{"compound": "GaAsSb (68.75% Sb)/InP, (001) orientation, at the in-plane lattice constant of InP", "method": "HSE06+SOC", "CBO (InP − GaAs0.3125Sb0.6875) [eV]": -0.264, "VBO (GaAs0.3125Sb0.6875 − InP) [eV]": 0.997, "calculated band gap of GaAs0.3125Sb0.6875 [eV]": 0.652, "calculated band gap of InP [eV]": 1.384}
{"compound": "Ti5Sn3–InAlAs2(001) interface", "method": "r²SCAN", "energy per unit interface area [J m-2]": -0.01}